DFT results

| Crystal | Symmetry | Case | Theory | Remark | Surface energy [J/m²] |
|---|---|---|---|---|---|
| Ta2NbGe6 | C222 | (001) surface, 20.4 Å film | DFT (PBE) | - | 1.7 |
| Ga4AlSb5 | Imm2 | (100) surface, 4.4 Å film | DFT (PBE) | - | 0.4 |
| Sc$_{2}$TiSiO$_{7}$ | Cm | (010) facet, 4.3 Å thin film | SevenNet-0 (machine-learned potential) | - | 1.3 |
| In$_{2}$GaP$_{2}$As | Imm2 | (010) facet, 6.1 Å thin film | PET-OMat-S (machine-learned potential) | - | 0.6 |
| Ga$_{2}$PAs | Pmn2$_{1}$ | (100) facet, 4.0 Å thin film | PET-OMAD-S (machine-learned potential) | - | 0.6 |
| HfSiC$_{2}$ | R3m | (11-20) facet, 9.9 Å thin film | PET-MAD-S 1.6 (machine-learned potential) | - | 1.5 |
| NbFeSb | F-43m | (110) facet, 6.3 Å thin film | DFT (r2SCAN) | doubtful: it includes the strain energy of another functional's geometry | 2.1 |
| Cu$_{3}$Sn | P6$_{3}$/mmc | (0001) facet, 4.3 Å thin film | LDA (VWN) | doubtful: it includes the strain energy of another functional's geometry | 1.4 |
| L12 La3In | Pm-3m | (111) surface, 11.7 Å film | DFT (PBE) | - | 0.7 |
| Na$_{2}$CdPb | F-43m | (110) facet, 8.0 Å thin film | DFT (PBE) | - | 0.4 |
| SrHfO3 | Pnma | (100) surface, 8.7 Å film | vdW-DF-C09 | doubtful: it includes the strain energy of another functional's geometry | 1.7 |
| Li2TaNbO6 | Amm2 | (010) surface, 10.0 Å film | DFT-LDA | doubtful: it includes the strain energy of another functional's geometry | 0.4 |